DFT results

When a germanium atom occupying an yttrium lattice site (Ge_Y) in bixbyite Y2O3 (6-fold O-coordinated Y site, mean distance 2.28 Å, total magnetic moment 0 μB for q = -1 and 1 μB for q = -2, metastable configuration for q = -1) is calculated with r2SCAN meta-GGA (remark: such energies were too low in their lab check), the vertical photoionization energy for electron emission from charge state -2 is 1.97 eV.
When N on O's site in hexagonal La2O3 (P-3m1) (net spin 0 μB at charge +1 and 1 μB at charge 0, in a metastable form at charge 0) is calculated with HISS (remark: one charge is never the lowest (negative U); such values missed their lab check), the vertical photoionization energy for electron emission from charge state 0 is 2.18 eV.
When a zinc atom occupying a hafnium lattice site (Zn_Hf) in ordered Hf0.5Zr0.5O2 (Pc) (net magnetization 0 μB (q = 0), 1 μB (q = -1)) is calculated with DD-r²SCAN (remark: a lower electronic state was found; one charge is never the lowest (negative U); the host also self-traps holes; such values missed their lab check), the vertical valence-band-to-defect transition energy, initial charge 0 is 6.23 eV.
We ran r2SCAN meta-GGA on Mg on In's site in bixbyite In2O3 (Ia-3) (on the In site with 6 O neighbours at a mean 2.19 Å, net spin 2 μB at charge +1 and 1 μB at charge 0) (remark: the same atoms are lower as another defect; one charge would lose its carrier to a band; the host also self-traps holes; such energies were too low in their lab check) and found that its vertical valence-band-to-defect transition energy, initial charge +1 is 0.24 eV.
When a complex of the carbon vacancy and a silicon-on-carbon antisite (V_C–Si_C) in 4H-SiC (P63mc) (on a hexagonal C lattice site and a quasi-cubic C lattice site, respectively, total spin moment 0 μB in the 0 charge state and 1 μB in the -1 charge state) is calculated with HISS (remark: such values missed their lab check), the vertical photoionization energy for electron emission from charge state -1 is 1.14 eV, the vertical luminescence energy for valence-band hole capture, initial defect charge -1 is 2.54 eV and the vertical valence-band-to-defect transition energy, initial charge 0 is 3.68 eV.
When an aluminum interstitial (Al_i) in AlN (net magnetization 0 μB (q = +3), 1 μB (q = +2), metastable geometry for q = +2) is calculated with r2SCAN meta-GGA (remark: one charge is never the lowest (negative U); such energies were too low in their lab check), the vertical photoionization energy for electron emission from charge state +2 is 3.43 eV and the vertical luminescence energy for valence-band hole capture, initial defect charge +2 is 1.47 eV.
We ran HISS on a complex of a tantalum atom occupying a hafnium lattice site and a barium atom occupying a hafnium lattice site (Ta_Hf–Ba_Hf) in monoclinic HfO2 (net magnetization 1 μB (q = +2), 0 μB (q = +1)) (remark: the host also self-traps holes; such values missed their lab check) and found that its vertical valence-band-to-defect transition energy, initial charge +2 is 2.62 eV.
When Ni on Al's site in α-Al2O3 (R-3c) (net spin 2 μB at charge -1 and 1 μB at charge -2) is calculated with r2SCAN meta-GGA (remark: such energies were too low in their lab check), the vertical photoionization energy for electron emission from charge state -2 is 2.31 eV and the vertical luminescence energy for valence-band hole capture, initial defect charge -2 is 4.84 eV.